crystal  symmetry  functional  result
orthorhombic Ag1 Ca1 Zn1  Imm2, no. 44  r2SCAN meta-GGA  main component V<sub>zz</sub> of the EFG tensor at Ag 4.18 ×10²¹ V/m²; (V<sub>xx</sub> − V<sub>yy</sub>)/V<sub>zz</sub> at the Ag site 0.01; main component V<sub>zz</sub> of the EFG tensor at Zn 0.82 ×10²¹ V/m²; (V<sub>xx</sub> − V<sub>yy</sub>)/V<sub>zz</sub> at the Zn site 0.18; magnitude of C<sub>Q</sub>(Zn) 2.41 MHz; highest nuclear quadrupole resonance frequency of zinc 0.719 MHz
hexagonal Au1 Mg1 Zn1  P6<sub>3</sub>/mmc, no. 194  r2SCAN meta-GGA  main component V<sub>zz</sub> of the EFG tensor at Mg -0.27 ×10²¹ V/m²; (V<sub>xx</sub> − V<sub>yy</sub>)/V<sub>zz</sub> at the Mg site 0.00; magnitude of C<sub>Q</sub>(Mg) 1.32 MHz; highest nuclear quadrupole resonance frequency of magnesium 0.396 MHz; main component V<sub>zz</sub> of the EFG tensor at Zn 6.28 ×10²¹ V/m²; (V<sub>xx</sub> − V<sub>yy</sub>)/V<sub>zz</sub> at the Zn site 0.00
orthorhombic Au2 Ba3 Ga2  Immm, no. 71  r2SCAN meta-GGA  main component V<sub>zz</sub> of the EFG tensor at Ga -1.43 ×10²¹ V/m²; (V<sub>xx</sub> − V<sub>yy</sub>)/V<sub>zz</sub> at the Ga site 0.16; magnitude of C<sub>Q</sub>(Ga) 5.92 MHz; highest nuclear quadrupole resonance frequency of gallium 2.97 MHz
Cu2CdCl4  P-42m  r2SCAN meta-GGA  main component V<sub>zz</sub> of the EFG tensor at Cu 0.35 ×10²¹ V/m²; (V<sub>xx</sub> − V<sub>yy</sub>)/V<sub>zz</sub> at the Cu site 0.80; magnitude of C<sub>Q</sub>(Cu) 1.88 MHz; highest nuclear quadrupole resonance frequency of copper 1.04 MHz; main component V<sub>zz</sub> of the EFG tensor at Cd -2.29 ×10²¹ V/m²; (V<sub>xx</sub> − V<sub>yy</sub>)/V<sub>zz</sub> at the Cd site 0.00
tetragonal Ag1 As1 Mg1 O4  I-4, no. 82  r2SCAN meta-GGA  main component V<sub>zz</sub> of the EFG tensor at Ag 6.40 ×10²¹ V/m²; (V<sub>xx</sub> − V<sub>yy</sub>)/V<sub>zz</sub> at the Ag site 0.00; main component V<sub>zz</sub> of the EFG tensor at Mg 0.75 ×10²¹ V/m²; (V<sub>xx</sub> − V<sub>yy</sub>)/V<sub>zz</sub> at the Mg site 0.00; magnitude of C<sub>Q</sub>(Mg) 3.62 MHz; highest nuclear quadrupole resonance frequency of magnesium 1.09 MHz
monoclinic Ga1 Ni1 O4 Zn1  C2/c, no. 15  r2SCAN+U  main component V<sub>zz</sub> of the EFG tensor at Zn -0.53 ×10²¹ V/m²; (V<sub>xx</sub> − V<sub>yy</sub>)/V<sub>zz</sub> at the Zn site 0.13; magnitude of C<sub>Q</sub>(Zn) 1.57 MHz; highest nuclear quadrupole resonance frequency of zinc 0.468 MHz; main component V<sub>zz</sub> of the EFG tensor at Ni -5.36 ×10²¹ V/m²; (V<sub>xx</sub> − V<sub>yy</sub>)/V<sub>zz</sub> at the Ni site 0.08
trigonal Ca1 Cd2 F9 Rb3  P-3m1, no. 164  r2SCAN meta-GGA  main component V<sub>zz</sub> of the EFG tensor at Ca -0.091 ×10²¹ V/m²; (V<sub>xx</sub> − V<sub>yy</sub>)/V<sub>zz</sub> at the Ca site 0.00; magnitude of C<sub>Q</sub>(Ca) 0.089 MHz; highest nuclear quadrupole resonance frequency of calcium 0.019 MHz; main component V<sub>zz</sub> of the EFG tensor at Cd 0.096 ×10²¹ V/m²; (V<sub>xx</sub> − V<sub>yy</sub>)/V<sub>zz</sub> at the Cd site 0.00
monoclinic Ga2 O7 Ti2  P2<sub>1</sub>/c, no. 14  r2SCAN meta-GGA  main component V<sub>zz</sub> of the EFG tensor at Ga -3.34 ×10²¹ V/m²; (V<sub>xx</sub> − V<sub>yy</sub>)/V<sub>zz</sub> at the Ga site 0.72; magnitude of C<sub>Q</sub>(Ga) 13.8 MHz; highest nuclear quadrupole resonance frequency of gallium 7.48 MHz; main component V<sub>zz</sub> of the EFG tensor at Ti 4.66 ×10²¹ V/m²; (V<sub>xx</sub> − V<sub>yy</sub>)/V<sub>zz</sub> at the Ti site 0.31